crystal	symmetry	system	method	calculated band gap [eV]
Ba1 H1 N1 Sr1	Cm, monoclinic	-	r²SCAN	2.19
C2 N2 Nb1 Ta3	P-6m2, hexagonal	(11-20)-oriented surface, slab thickness = 6.0 Å	HSE03	0.00
Ag2 Al2 Cu1	Imm2, orthorhombic	(010)-oriented surface, slab thickness = 3.8 Å	SCAN+rVV10	0.00
Au1 Ca1 Ga1 In1	C2/m, monoclinic	(100)-oriented surface, slab thickness = 10.4 Å	HSEsol+SOC	0.00
La5 Mg6 Sr1	Immm, orthorhombic	-	HSE	0.00
SiGe3O8	Cc	-	GGA-PBEsol	3.54
C2 Mn3	R-3c, rhombohedral	(0001)-oriented surface, slab thickness = 6.6 Å	r²SCAN	0.00
As1 Cu1 Se2	-	(100)-oriented slab, slab thickness of about 8 Å, indexed in the ordered cell, As atoms nearest the surface replaced with Bi	MS0	0.40